Calculated properties

| Formula | Symmetry | Case | Theory | Remark | Result |
|---|---|---|---|---|---|
| ScNbO4 (scandium niobate) | Pmc21 | neutral scandium vacancy defect, vs. pure elements, 24 atoms/cell | optB86b-vdW | doubtful: it includes the strain energy of another functional's geometry | defect formation energy 13.90 eV |
| ordered NaAl0.5In0.5Si2O6 | C2 | - | MACE-MPA-0 (machine-learned potential) | - | transverse speed of sound in a polycrystal 4.140 km/s; elastic Debye temperature 611.1 K |
| ordered Si1.5Ge1.5N4 | Pm | - | HSE | doubtful: it includes the strain energy of another functional's geometry | energy of mixing from Si3N4 and Ge3N4 in the P63/m structure 14.64 meV/atom |
| LiPd | P-6m2 | (11-20) surface, 9.6 Å film | r²SCAN | - | work function 3.39 eV |